Q: What does r2SCAN meta-GGA give for Al substituting for Ta in θ-TaN (P-6m2) (1 in 18)?
A: The density of states within about 0.4 eV of the Fermi level is 0.243 states/eV per atom.

Q: What does vdW-DF3-opt2 give for Sn on the Ge site (Sn$_{Ge}$) (3-fold site) in LaPtGe$_{2}$ (#11) (1 in 16)?
A: The density of states within about 0.4 eV of the Fermi level is 0.396 states/eV per atom.

Task: estimate the r²SCAN+SOC result for a neutral Hf vacancy defect (Vac$_{Hf}$) (14-fold site) in Hf$_{6}$Zr$_{2}$Mn (#189) (27-atom cell).
Answer: density of states within about 0.4 eV of the Fermi level 1.121 states/eV per atom

Q: What does DFT-LDA give for Ti$_{2}$Ru$_{3}$IrAl$_{2}$ (#123)?
A: The density of states within about 0.4 eV of the Fermi level is 0.357 states/eV per atom.

Task: estimate the DFT-LDA result for TaMnNiRh$_{5}$ (#47).
Answer: density of states within about 0.4 eV of the Fermi level 1.016 states/eV per atom, spin polarisation near the Fermi level 25.42 % and largest spin moment on one atom 3.085 μB

Task: estimate the DFT-LDA result for WPd$_{8}$ (#139).
Answer: density of states within about 0.4 eV of the Fermi level 0.814 states/eV per atom

Task: estimate the DFT (PBEsol) result for Mg$_{2}$HfZrRh$_{4}$ (#123).
Answer: density of states within about 0.4 eV of the Fermi level 0.315 states/eV per atom

Task: estimate the r²SCAN+SOC result for neutral H in an interstitial position (H$_{i}$) in Ir$_{2}$Ga (#10) (24-atom cell).
Answer: density of states within about 0.4 eV of the Fermi level 0.492 states/eV per atom

Q: What does N12 give for Hf5Ge3 (P63/mcm)?
A: The density of states within about 0.4 eV of the Fermi level is 0.515 states/eV per atom.

Task: estimate the OFR2 result for Ti$_{3}$NiGe$_{2}$Si$_{2}$ (#6).
Answer: density of states within about 0.4 eV of the Fermi level 0.588 states/eV per atom

Task: estimate the HSEsol result for Sr$_{2}$MnPt$_{3}$Si$_{4}$ (#21).
Answer: density of states within about 0.4 eV of the Fermi level 0.344 states/eV per atom, spin polarisation near the Fermi level 5.32 % and largest spin moment on one atom 4.064 μB

Task: estimate the HSE06 hybrid DFT result for Mn$_{2}$CoSn (#216) (remark: doubtful: the run may have ended in a false, metastable or unconverged electronic or spin state).
Answer: density of states within about 0.4 eV of the Fermi level 0.459 states/eV per atom, spin polarisation near the Fermi level -45.13 % and largest spin moment on one atom 4.041 μB

Q: What does optPBE-vdW give for S on the C site (S$_{C}$) (next to 3 Hf and 3 Zr) in Hf$_{4}$Zr$_{3}$C$_{2}$N$_{5}$ (#8) (1 in 6)?
A: The density of states within about 0.4 eV of the Fermi level is 0.298 states/eV per atom.

Task: estimate the r²SCAN+rVV10 result for CaTi$_{2}$O$_{4}$ (#63).
Answer: density of states within about 0.4 eV of the Fermi level 0.414 states/eV per atom

Q: What does LAK give for Hf$_{2}$ZrTiO$_{2}$ (#12)?
A: The density of states within about 0.4 eV of the Fermi level is 0.273 states/eV per atom.

Q: What does HSE06 hybrid DFT give for MnNi$_{5}$P (#123)?
A: The density of states within about 0.4 eV of the Fermi level is 0.277 states/eV per atom, the spin polarisation near the Fermi level is -6.97 % and the largest spin moment on one atom is 4.102 μB.

Task: estimate the r2SCAN meta-GGA result for IrCuAl$_{6}$ (#123).
Answer: density of states within about 0.4 eV of the Fermi level 0.383 states/eV per atom

Task: estimate the HSE12 result for Mg$_{4}$Ag$_{5}$Bi (#123) (remark: doubtful).
Answer: density of states within about 0.4 eV of the Fermi level 0.211 states/eV per atom

Q: What does r2SCAN meta-GGA give for a neutral Nb vacancy (site 2 of 2) in Ta4Nb2C3 (P3m1) (36-atom cell)?
A: The density of states within about 0.4 eV of the Fermi level is 0.341 states/eV per atom.

Q: What does DFT (PBEsol) give for a neutral Rh-on-Ni antisite (Rh$_{Ni}$) in TaRh$_{2}$Ni (#123) (32-atom cell)?
A: The density of states within about 0.4 eV of the Fermi level is 0.648 states/eV per atom.

Q: What does TM give for a neutral S vacancy defect (Vac$_{S}$) (site 1 of 2) in Y$_{8}$GeP$_{3}$S$_{4}$ (#166) (32-atom cell)?
A: The density of states within about 0.4 eV of the Fermi level is 0.298 states/eV per atom.

Q: What does r2SCAN meta-GGA give for TaAsSe (Immm)?
A: The density of states within about 0.4 eV of the Fermi level is 0.446 states/eV per atom.

Q: What does PBEsol+SOC give for Fe on the Al site (Fe$_{Al}$) (site 1 of 2) in D022 tantalum trialuminide (1 in 27)?
A: The density of states within about 0.4 eV of the Fermi level is 0.293 states/eV per atom, the net spin moment of the cell is 3.301 μB, the largest spin moment on one atom is 2.606 μB and the largest orbital moment on one atom, in size is 0.138 μB.

Task: estimate the WC result for La substituting for Sr in SrYZn2Ga2 (C2/m) (1 in 4).
Answer: density of states within about 0.4 eV of the Fermi level 0.433 states/eV per atom